Simulation summary

formula, system, method, remark, result
α-cristobalite SiO2(101) with 4.9 single silanols per nm², "band of the Hf-O stretch of OH bonded to Hf (mixed with the bend of OH bonded to Hf; the lower in wavenumber of 2 such; one mode per cell) at the reacting site before the step Hf-O-H* + SiMe3(NMe2) → Hf-O-SiMe3* + HNMe2 (earlier: HfCl4 binds at O-H and loses Cl as HCl, then H2O replaces the grafted group's Cl with OH, releasing HCl (three times)), 1.6 nm² cell", r2SCAN+rVV10, -, bond length averaged over the stretching bonds 1.988 Å; axial component of the bond's Cartesian interatomic force constant 17.1 eV/Å²
Si(100)-(2×1):H with one H bonded to each Si of every dimer, "band of the symmetric Ir-O stretch of O bonded to C and Ir (mixed with the C-C stretch of CH3 bonded to C; one mode per cell) at the reacting site after the step Si-H* + Ir(acac)3 → Si-Ir(acac)2* + Hacac, 1.2 nm² surface cell", r2SCAN+rVV10, the product may have lower forms, bond length averaged over the stretching bonds 2.006 Å; axial component of the bond's Cartesian interatomic force constant 11.3 eV/Å²; participation of the named motion in the band 36 %
β-Si3N4(0001) functionalized with NH2 at 6.0/nm² and NH at 6.0/nm², "band of the Si-N stretch of NH2 bonded to Si (mixed with the motion of the slab's own bonds; rock of NH2 bonded to Si; 8 modes per cell) at the reacting site after the step N-H* + MoCl5 → N-MoCl4* + HCl, 1.5 nm² surface cell", rev-vdW-DF2, "other bonds also changed, which the equation doesn't show; the product may have lower forms", bond length averaged over the stretching bonds 1.722 Å